Calculations on C₁₆H₂₂ORu (P1̄) with r2SCAN+rVV10 yield a nearest neighbours (H–C) of 1.08 Å, a nearest neighbours (C–O) of 1.15 Å, a nearest neighbours (C–C) of 1.40 Å and a nearest neighbours (Ru–C) of 1.88 Å. Calculations on Ca₂RhP (R3m) with r2SCAN+rVV10 yield a nearest neighbours (Rh–P) of 2.33 Å, a nearest neighbours (Ca–P) of 3.00 Å and a nearest neighbours (Ca–Rh) of 3.00 Å. With r²SCAN, we obtain for Sr₂Zn₂AsP₂ (C2/m) a nearest neighbours (Zn–P) of 2.43 Å, a nearest neighbours (As–As) of 2.48 Å and a nearest neighbours (Sr–P) of 3.03 Å. With r2SCAN+rVV10, we obtain for FrTl2NbS4 (I-42m) a nearest neighbours (Nb–S) of 2.29 Å, a nearest neighbours (Tl–S) of 3.11 Å and a nearest neighbours (Fr–S) of 3.53 Å. With r²SCAN, we obtain for YScCSe (P6̄m2) a nearest neighbours (Sc–C) of 2.42 Å, a nearest neighbours (Y–C) of 2.49 Å, a nearest neighbours (Sc–Se) of 2.79 Å and a nearest neighbours (Y–Se) of 2.91 Å. With r²SCAN, we obtain for Dy₂Au₂Sn (P4₂/mnm) a nearest neighbours (Au–Au) of 2.83 Å, a nearest neighbours (Dy–Au) of 2.91 Å and a nearest neighbours (Au–Sn) of 3.09 Å. With r²SCAN, we obtain for Ta₄MnGe (P4/mcc) a nearest neighbours (Ge–Ge) of 2.55 Å, a nearest neighbours (Mn–Mn) of 2.55 Å and a nearest neighbours (Ta–Mn) of 2.60 Å. Calculations on ScNiPtIn (F-43m) with r²SCAN yield a nearest neighbours (Ni–In) of 2.77 Å, a nearest neighbours (Sc–Ni) of 2.77 Å and a nearest neighbours (Sc–Pt) of 2.77 Å. Calculations on V₃Rh₅Pd (P6₃/mcm) with r²SCAN yield a nearest neighbours (V–Rh) of 2.40 Å, a nearest neighbours (Pd–Pd) of 2.66 Å and a nearest neighbours (Rh–Rh) of 2.66 Å. With r²SCAN, we obtain for CrCoSi₂ (P2₁) a nearest neighbours (Co–Si) of 2.25 Å and a nearest neighbours (Cr–Si) of 2.33 Å. Calculations on NbMnNiIr (Pmmm) with r²SCAN yield a nearest neighbours (Mn–Ni) of 2.67 Å and a nearest neighbours (Nb–Ir) of 2.67 Å. With r2SCAN+rVV10, we obtain for AuTeCl (P2₁/c) a nearest neighbours (Au–Cl) of 2.39 Å and a nearest neighbours (Au–Te) of 2.61 Å. Calculations on Mg₂(SeO₃)F₂ (Pnma) with r²SCAN yield a nearest neighbours (Se–O) of 1.70 Å and a nearest neighbours (Mg–F) of 2.01 Å. With r²SCAN, we obtain for Ca₅Ag₅Zn₂ (C2/m) a nearest neighbours (Ag–Zn) of 2.61 Å, a nearest neighbours (Ag–Ag) of 2.88 Å, a nearest neighbours (Ca–Ag) of 3.10 Å and a nearest neighbours (Ca–Zn) of 3.11 Å. With r2SCAN+rVV10, we obtain for Rb3LiPa2S6 (C2/m) a nearest neighbours (Pa–S) of 2.75 Å, a nearest neighbours (Li–S) of 2.84 Å and a nearest neighbours (Rb–S) of 3.27 Å. With r²SCAN, we obtain for SrIrAs (P2₁3) a nearest neighbours (Ir–As) of 2.37 Å and a nearest neighbours (Sr–Ir) of 3.27 Å. Calculations on LiYZn2Ge2 (P-3m1) with r²SCAN yield a nearest neighbours (Zn–Ge) of 2.48 Å, a nearest neighbours (Li–Zn) of 2.70 Å and a nearest neighbours (Y–Ge) of 3.00 Å. Calculations on LiNbO3 (C2/m) with r²SCAN yield a nearest neighbours (Nb–O) of 1.94 Å and a nearest neighbours (Li–O) of 2.04 Å. Calculations on Ca₂MnS₃ (Pnma) with r²SCAN yield a nearest neighbours (Mn–S) of 2.37 Å and a nearest neighbours (Ca–S) of 2.82 Å. With r²SCAN, we obtain for TiPd₆Zn₅ (P2/m) a nearest neighbours (Pd–Zn) of 2.64 Å and a nearest neighbours (Ti–Pd) of 2.65 Å. With r²SCAN, we obtain for Y₆SbP₃Se₂ (C2/m) a nearest neighbours (Y–P) of 2.79 Å, a nearest neighbours (Y–Se) of 2.94 Å and a nearest neighbours (Y–Sb) of 3.00 Å. Calculations on VMnRuAl (F4̄3m) with r²SCAN yield a nearest neighbours (Mn–Al) of 2.56 Å, a nearest neighbours (V–Mn) of 2.56 Å and a nearest neighbours (V–Ru) of 2.56 Å. With r2SCAN+U, we obtain for Cs₂Np₂O₇ (Pbam) a nearest neighbours (Np–O) of 1.86 Å and a nearest neighbours (Cs–O) of 3.12 Å. With r2SCAN+rVV10, we obtain for Sr₃SnN (P6₃/mmc) a nearest neighbours (Sr–N) of 2.52 Å and a nearest neighbours (Sr–Sn) of 3.66 Å. With r²SCAN, we obtain for CaRhIn₄ (Pmma) a nearest neighbours (Rh–In) of 2.60 Å and a nearest neighbours (Ca–Rh) of 3.05 Å. With r²SCAN, we obtain for LiBa₂AlGe₂ (Ibam) a nearest neighbours (Al–Ge) of 2.66 Å, a nearest neighbours (Li–Ge) of 2.80 Å and a nearest neighbours (Li–Ba) of 3.34 Å. Calculations on BaAg2As2 (P4/mmm) with r²SCAN yield a nearest neighbours (Ag–As) of 2.75 Å and a nearest neighbours (Ba–As) of 3.42 Å. Calculations on LaSc₂Zr (P4/mmm) with r²SCAN yield a nearest neighbours (Sc–Zr) of 3.18 Å and a nearest neighbours (La–La) of 3.33 Å. With r²SCAN, we obtain for Ba5RhPd (C2/c) a nearest neighbours (Ba–Rh) of 2.85 Å and a nearest neighbours (Ba–Pd) of 3.04 Å. Calculations on MnRuGe (P6̄2m) with r²SCAN yield a nearest neighbours (Ru–Ge) of 2.45 Å and a nearest neighbours (Mn–Ge) of 2.64 Å. With r²SCAN, we obtain for bonattite (CuSO₄·3H₂O) a nearest neighbours (H–O) of 0.98 Å, a nearest neighbours (S–O) of 1.47 Å and a nearest neighbours (Cu–O) of 1.95 Å. Calculations on Tl3Sc3PaSe8 (R-3m) with r2SCAN+rVV10 yield a nearest neighbours (Sc–Se) of 2.73 Å, a nearest neighbours (Pa–Se) of 2.85 Å and a nearest neighbours (Tl–Se) of 3.27 Å.